Calculated properties

Within DFT (r2SCAN), TlBi2O6 [P42/mnm] is found to have a formation energy from the elements of -0.92 eV per atom.
LaCuSb2 [P4/nmm] was studied in DFT (r2SCAN), where its formation energy from the elements equals -0.83 eV per atom.